First-principles data

[RPBE//r2SCAN+rVV10] initially bare (010) surface of α-MoO₃ after O → 2 F exchange at 3.1 O sites per nm², lateral cell area of 1.29 nm² (remark: a rebuilt layer, which a real surface needn't reach; the slab may be too thin): vacuum level shift relative to the unmodified surface, referenced to the electrostatic potential deep in the slab = -0.36 eV
[rev-vdW-DF2//r2SCAN+rVV10] amorphous HfO₂ surface with a starting OH density of 6.7 nm⁻², of which 3.3 nm⁻² has been replaced by chlorine, lateral cell area of 1.20 nm² (remark: a rebuilt layer, which a real surface needn't reach; one patch of a glass that a learned potential made): vacuum level shift relative to the unmodified surface, referenced to the electrostatic potential deep in the slab = 1.37 eV
[HSE06//r2SCAN+rVV10] a rearranged form of amorphous Al2O3 with OH, after replacing 5.4 OH per nm² by Br, 1.11 nm² cell (remark: a rebuilt layer, which a real surface needn't reach; one patch of a glass that a learned potential made): vacuum level shift relative to the unmodified surface, referenced to the electrostatic potential deep in the slab = 2.78 eV
[r2SCAN+rVV10] low (α) cristobalite SiO₂(101) with 4.9 nm⁻² single silanols, after Cl substitution of 0.6 nm⁻² OH, lateral cell area of 1.63 nm²: vacuum level shift relative to the unmodified surface, referenced to the electrostatic potential deep in the slab = 0.08 eV